DFT results

Crystal, Case, Theory, Remark, Length of the reacting H–Cl bond in the transition-state structure [Å], Length of the reacting Mo–O bond in the transition-state structure [Å], Length of the reacting O–H bond in the transition-state structure [Å], Length of the reacting Mo–Cl bond in the transition-state structure [Å]
"methylated amorphous SiO2 (a model of SiOCH), with 2.8 Si-CH3 and 1.4 OH per nm²", "reaction O-H* + MoO2Cl2 → O-MoO2Cl* + HCl at a full inhibitor layer of trimethoxy(propyl)silane (bound by Si(nPr)(OMe)3 + H* → SiC5H13O2* + CH4O; 0.7 per nm²), 1.45 nm² cell", r²SCAN+rVV10, one patch of a glass that a learned potential made; the slab may have a lower form, 1.46, 2.01, 1.31, 2.79